Calculations on LaAu₂GaAl (P4/nmm) with r2SCAN yield a CIE 1976 lightness of 80, a CIELAB a* of -3, a b* of 8 and a chroma C* of 9. Calculations on MnAgZn₂ (Fm3̄m) with r2SCAN yield a CIE 1976 lightness of 75, a CIELAB a* of 16, a b* of 14 and a chroma C* of 21. With r2SCAN, we obtain for CuNb₃Se₆ (P6₃/mcm) a CIE 1976 lightness of 71, a CIELAB a* of -6, a b* of 1 and a chroma C* of 6. With r2SCAN, we obtain for Hf₃PtC (Cmcm) a CIE 1976 lightness of 77, a CIELAB a* of 1, a b* of 6 and a chroma C* of 6. Calculations on FeSi-type CoSi with r2SCAN yield a CIE 1976 lightness of 72, a CIELAB a* of -3, a b* of 1 and a chroma C* of 3. Calculations on CmNi2Pt3 (P6/mmm) with r2SCAN yield a CIE 1976 lightness of 82, a CIELAB a* of 1, a b* of 2 and a chroma C* of 2. With r2SCAN, we obtain for Ca₄MgPd₅ (P4/mmm) a CIE 1976 lightness of 84, a CIELAB a* of 3, a b* of 12 and a chroma C* of 13. With r2SCAN, we obtain for IrAgZn₂ (P4/mmm) a CIE 1976 lightness of 77, a CIELAB a* of -1, a b* of 3 and a chroma C* of 4. Calculations on Sc₂Hf₂N₃ (C2/m) with r2SCAN yield a CIE 1976 lightness of 78, a CIELAB a* of -3, a b* of 4 and a chroma C* of 5. Calculations on ZrRu6P4 (P-6m2) with r2SCAN yield a CIE 1976 lightness of 78, a CIELAB a* of 0.00, a b* of -2 and a chroma C* of 2. With r2SCAN, we obtain for LaPdCuGa (R3m) a CIE 1976 lightness of 75, a CIELAB a* of 8, a b* of 5 and a chroma C* of 9. With r2SCAN, we obtain for Ta5Cr4Mn (P4/mmm) a CIE 1976 lightness of 78, a CIELAB a* of 0.00, a b* of -2 and a chroma C* of 2. With r2SCAN, we obtain for BaMgIn (Pnma) a CIE 1976 lightness of 76, a CIELAB a* of 3, a b* of -3 and a chroma C* of 4. With r2SCAN, we obtain for Pd₃Pt₄Cu (C2/m) a CIE 1976 lightness of 89, a CIELAB a* of 0.00, a b* of 4 and a chroma C* of 4. With r2SCAN, we obtain for Sc₃Ag₂Zn₉ (Immm) a CIE 1976 lightness of 81, a CIELAB a* of 1, a b* of 10 and a chroma C* of 10. Calculations on Ni₅PtAl₆ (Cmmm) with r2SCAN yield a CIE 1976 lightness of 68, a CIELAB a* of -1, a b* of -10 and a chroma C* of 10. With r2SCAN, we obtain for PtIn₄Ga (I4₁/amd) a CIE 1976 lightness of 88, a CIELAB a* of -1, a b* of -3 and a chroma C* of 3. With r2SCAN, we obtain for HfZrZn₃ (Cmcm) a CIE 1976 lightness of 72, a CIELAB a* of 0.00, a b* of 3 and a chroma C* of 3. Calculations on ScNi₂Al₅ (Immm) with r2SCAN yield a CIE 1976 lightness of 83, a CIELAB a* of -1, a b* of 5 and a chroma C* of 5. With r2SCAN, we obtain for HfTi₂B₆ (P6/mmm) a CIE 1976 lightness of 79, a CIELAB a* of -1, a b* of 5 and a chroma C* of 5. Calculations on LaY₂Cu₄Ga₂ (C2/m) with r2SCAN yield a CIE 1976 lightness of 82, a CIELAB a* of 0.00, a b* of 15 and a chroma C* of 15. With r2SCAN, we obtain for Ti₆MnAs₂ (P6̄2m) a CIE 1976 lightness of 78, a CIELAB a* of 3, a b* of 4 and a chroma C* of 5. With r2SCAN, we obtain for NiScS2 (P3m1) a CIE 1976 lightness of 66, a CIELAB a* of 2, a b* of 8 and a chroma C* of 8. With r2SCAN, we obtain for Ni₉Zn₂Ge (P4/mmm) a CIE 1976 lightness of 85, a CIELAB a* of -1, a b* of 4 and a chroma C* of 4.